Computed values

ωB97X-D3(BJ) gives gaseous Mo(SiMe3)F5 (name: pentafluoro(trimethylsilyl)molybdenum) (remark: the neutral has a lower form) a molybdenum–silicon distance of 2.575 Å, a shortest distance from the central molybdenum atom to a ligand fluorine atom of 1.845 Å, a max. central atom-ligand distance d(Mo-F) of 1.866 Å, a smallest F–Mo–F bond angle of 80 degrees, a maximum bond angle θ(F-Mo-F) of 147 degrees and a minimum bond angle θ(F–Mo–Si) of 73 degrees. ωB97X-D3(BJ) gives the gas-phase silylation MoCp(CO)2(NO) + SiH4 → Mo(SiH3)(CO)2(NO) + CpH a r(Mo–Si) for the bond formed in the first product of 2.42 Å, a first-product Mayer bond order for the newly created Mo–Si bond of 0.96, a q_Mo (Hirshfeld, product 1) of 0.34 e, an interatomic distance R(H-C) of the newly created bond in the second product of 1.11 Å and a Mayer bond order between the newly bonded H and C atoms in the second product of 0.92.